compound & space group & case & measured & functional & remark & result \\
\hline
Cd$_{3}$MgSe$_{4}$ & R$\bar{3}$m & neutral selenium vacancy (VSe) (next to 6 Cd), 32-atom cell & - & optB86b-vdW & - & density of states within about 0.4 eV of the Fermi level 0.123 states/eV per atom \\
Fe$_{3}$Sn & Fm$\bar{3}$m & (1 1 0) face, 6.3 Å film & - & DFT-PBEsol & - & net moment 1.82 μB per atom \\
WMoO$_{6}$ & Amm2 & - & - & DFT-r2SCAN & - & calculated smallest direct gap 1.218 eV \\
Bi$_{2}$Sb$_{4}$Te$_{9}$ & C2/m & two-dimensional structure, 1 layer & - & PBE+D3(BJ) & - & energy of formation -0.07 eV per atom \\
orthorhombic SiP2 & Pbam & sheet, 2 layers & - & r2SCAN+D3(BJ) & - & mean electron mass 0.26 electron masses \\
Ga$_{3}$AsSb$_{2}$ & Pm & - & - & DFT-PBEsol & - & lattice constant a 7.329 Å; lattice constant b 4.226 Å; lattice constant c 10.33 Å \\
In$_{3}$Ga$_{5}$Sb$_{8}$ & Pm & - & - & DFT-PBEsol & - & calculated gap between filled and empty levels 0.000 eV \\
Ga$_{2}$AlP$_{3}$ & P3m1 & neutral phosphorus vacancy (VP) (next to 3 Al and 1 Ga), 24-atom cell & - & DFT-PBE & doubtful: the moment doesn't fit the electron count, so bands are partly filled on this k-mesh & net spin moment of the cell 0.776 μB; largest spin moment on one atom 0.054 μB \\
2H-MoSe$_{2}$ & P6$_{3}$/mmc & tungsten-for-molybdenum substitution (WMo), 1 in 8 & undoped MoSe2 (P63/mmc): band gap = 1.1 eV (indirect) & r2SCAN+D3(BJ) & - & calculated widest gap near the Fermi level 0.977 eV; calculated gap between filled and empty levels 0.977 eV \\
zinc-blende GaAs & F-43m & neutral Li interstitial, 32-atom cell, Ga-rich & - & DFT-PBEsol & doubtful: it includes the strain energy of another functional's geometry & defect formation energy -0.05 eV \\
ScCu$_{2}$GaO$_{4}$ & P$\bar{3}$m1 & - & - & r2SCAN+D3(BJ) & - & energy of formation -2.03 eV per atom \\
Sn$_{4}$S$_{5}$Se$_{3}$ & Cm & - & - & DFT-PBEsol & - & volume 24.4 Å³ per atom \\
GaAlAsSb & R3m & (11$\bar{2}$0) face, 4.2 Å film & - & PET-OMat-S (machine-learned potential) & - & surface energy 0.44 J/m² \\
MgCoO$_{2}$ & Pmn2$_{1}$ & (1 0 0) face, 9.8 Å film & - & DFT-PBE & not the ground state & net moment 0.75 μB per atom \\
WTe$_{2}$ & R3m & - & - & GLLB-SC & doubtful & mean electron mass 0.46 electron masses \\
Sc3InN4 & Pm-3m & - & - & PET-MAD-S 1.6 (machine-learned potential) & - & shear modulus (Hill average) 144.0 GPa; Young's modulus (Hill average) 347.4 GPa; energy of mixing from InN and ScN in the Fm-3m structure 31.32 meV/atom; Poisson's ratio (Hill average) 0.206; longitudinal speed of sound in a polycrystal 8.453 km/s; transverse speed of sound in a polycrystal 5.144 km/s \\
HfZr$_{3}$TiN$_{5}$ & R3m & - & - & revTPSS & doubtful: it includes the strain energy of another functional's geometry & energy of formation -1.84 eV per atom \\
AlB2-type HfB$_{2}$ & P6/mmm & (11$\bar{2}$0) face, 7.8 Å film & - & DFT (LDA) & - & density of states within about 0.2 eV of the Fermi level 0.463 states/eV per atom \\
Hf$_{2}$As$_{2}$BrI & Pmm2 & two-dimensional structure, 2 layers & - & DFT (LDA) & doubtful & work function 5.34 eV \\
YCI & - & neutral I vacancy in a sheet, 24-atom cell & - & DFT-PBE & doubtful & work function 4.51 eV \\
rock-salt SnP & Fm-3m & neutral H interstitial, 32-atom cell & - & DFT-PBE & - & density of states within about 0.4 eV of the Fermi level 0.341 states/eV per atom \\
LiAlNi$_{4}$Se$_{8}$ & I$\bar{4}$m2 & neutral selenium vacancy (VSe) (next to 1 Al and 3 Ni), 28-atom cell & - & DFT-PBEsol & - & density of states within about 0.4 eV of the Fermi level 0.620 states/eV per atom \\
In4P2AsSb & Cm & (010) surface, 10.7 Å film & - & DFT-PBE & - & ionization potential 4.78 eV \\
Li2MgTl & Fm-3m & (110) surface, 7.1 Å film & - & DFT-PBEsol & - & work function 3.68 eV \\